First-principles data

short-circuited IrAl(001)/wz-Al0.67Sc0.33N(0001)/IrAl(001) heterostructure with each electrode terminated by its Al plane, 8 cation planes thick, ordered alloy with zigzag chains of the rarer cation, CsCl-type IrAl strained to fit the film, abrupt single-domain model, at the interface that the polarization points away from / r²SCAN+rVV10 (remark: not checked against measurements; the electrode is strained by up to 5.7%) / areal density of contacts from the film's N to the electrode's Al 10.9 per nm² / shortest length of contacts from the film's N to the electrode's Al 1.87 Å / mean length of contacts from the film's N to the electrode's Al 1.94 Å / areal density of contacts from the film's Sc to the electrode's Al 9.6 per nm² / shortest length of contacts from the film's Sc to the electrode's Al 2.74 Å / mean length of contacts from the film's Sc to the electrode's Al 3.05 Å
AlN(0001) with three NH2 and one NH3 per four surface Al atoms, reaction N-H* + HfCp2Cl2 → N-Hf(C5H5)Cl2* + CpH (with that N pulled off the surface, so that the unit has no bond to the surface; HfCp2Cl2 = dichlorobis(cyclopentadienyl)hafnium), 1.00 nm² cell / optB88-vdW//r²SCAN+rVV10 (remark: not checked against measurements; a product has no bond to the surface, and might desorb; the polar slab has an unscreened field) / reaction energy (from the separated reactants to the adsorbed products) 1.00 eV / reaction energy (from the separated reactants to the separated products) 1.55 eV / desorption energy of the gaseous product 0.55 eV
a shorted capacitor of tetragonal (P4mm) PbTiO3 (001) between SrO-ended SrRuO3(001) electrodes, 21 cation planes thick, ending in TiO2, cubic perovskite SrRuO3 strained to fit the film, abrupt single-domain model / TASK on r²SCAN+rVV10 geometries (remark: the same calculation in r2SCAN+rVV10 missed its lab check; sensitive to spin; carriers spilled into the film in r2SCAN+rVV10, so barriers and fields reflect a pinned band edge, not the interface; includes any change in the interface's bonding) / change in the electron barrier on polarization switching (pointing away from the electrode minus toward it) 1.97 eV
amorphous phase of In-Ga-Zn-O with 1:3:2 cation stoichiometry, O atom (neighbours Ga at 1.85 Å (which has 4 O), Ga at 1.85 Å (4 O), Zn at 2.06 Å (4 O)), defect-free, quenched sample 4, 1 eV broadening, energy scale calibrated to ZnO's measured peak / LAK with a full core hole on r²SCAN geometries (remark: such values missed their lab check; a learned potential made the glass) / onset of the O K-edge absorption (where the cross-section reaches 0.25 Mb) 532.16 eV / centroid of the O K-edge absorption (over 528 to 548 eV) 538.60 eV / peak energy of the O K-edge absorption (1st of 3 peaks) 534.2 eV / peak energy of the O K-edge absorption (2nd of 3 peaks) 537.1 eV / peak energy of the O K-edge absorption (3rd of 3 peaks) 544.1 eV
RuCl2(CO) on Cl-precovered Ru(0001) (5.9 Cl/nm²), 1.02 nm² cell / r²SCAN+rVV10//rev-vdW-DF2 (remark: the same calculation in rev-vdW-DF2 missed its lab check on clean surfaces; an adsorbed state may be short-lived) / formation energy (against Ru(s), CH4(g), H2O(g), HCl(g) and H2(g)) 1.14 eV / change in adsorption energy from the clean surface (positive if weaker) 1.85 eV
CH3OH(ads) → CH3O(ads) + H(ads) on Mo(110) at a PhEt precoverage of 1.7 nm⁻², 1.75 nm² cell, PhEt: ethylbenzene / r²SCAN+rVV10//rev-vdW-DF2 (remark: not checked against measurements; the search may have missed a lower arrangement of the layer) / reaction energy (each species adsorbed separately) -1.72 eV
monoclinic HfO2 (P21/c), Ir on Hf's site, charge -3 / DFT-r2SCAN / Bader charge of Hf (one atom 4.2 Å from the defect's centre) 2.62 e
near-interface O vacancy with incorporated NH in model 2 of the a-SiO2/a-InGaZnO4 stack, 0.5 Å into the amorphous InGaZnO4 from interface 1 / DFT-HSE06 (remark: one site in one model; one charge is only metastable; the glass itself may hold the carrier; the passivant doesn't stay bonded at the defect; includes a wider rearrangement of the stack; an unsure charge correction; this method missed its lab check) / transition level above valence band of amorphous InGaZnO4 (+4/+3) -0.37 eV
zincblende boron phosphide, As_{P} center, neutral / HSE06 (partly with r²SCAN force constants) + T-matrix and Boltzmann transport (remark: the same calculation in r2SCAN missed its lab check) / threshold defect concentration (lowering the lattice thermal conductivity at 300 K by 10%) 2.6e+18 cm⁻³ / threshold defect concentration (lowering the lattice thermal conductivity at 300 K by 50%) 5.5e+19 cm⁻³
dissociation of rearranged BOCl2⁺ into BCl2⁺ and O in the gas phase / ωB97M-V//ωB97X-D3(BJ) (remark: not checked against measurements) / dissociation energy at 0 K 2.61 eV
gaseous MoCl2(NH2)⁻, quintet, anion of: amidodichloromolybdenum / ωB97X-D3(BJ) / Hirshfeld charge on the Mo atom 0.26 e / Hirshfeld charge on each Cl atom -0.47 e / Hirshfeld charge on the amido ligand -0.32 e / Hirshfeld spin population on the Mo atom 3.57 / Hirshfeld spin population on each Cl atom 0.14 / Hirshfeld spin population on the amido ligand 0.15
one Fe atom on free-standing graphene with a divacancy whose 4 rim atoms are replaced by N / HSE06+rVV10 on r²SCAN+rVV10 geometries (remark: the same calculation in r2SCAN+rVV10 missed its lab check) / binding energy (at its deepest site, against the free atom, positive if bound) 6.81 eV / energy relative to an adatom on the pristine sheet (at its deepest site) -6.67 eV